Formula; Symmetry; Method; Volume [Å³ per atom]
Sc2Ag3Ge3; Amm2; r2SCAN; 20
HfPS₆Sb; #2; r2SCAN+rVV10; 24
GaS2; Ima2; r2SCAN+rVV10; 23
Ag4PtSe3; R-3; r2SCAN+rVV10; 20